Calculated properties

Formula  Space group  Case  Functional  Largest long-lived d-shell local moment in the paramagnetic state [Bohr magnetons]  Maximum short-time (τ = 0) d-shell moment [Bohr magnetons]  Ratio of the quasiparticle effective mass to the band mass
La2Fe17  R-3m  (0001) in-plane biaxial strain of -1%  PBEsol+DMFT  1.337  2.189  2.768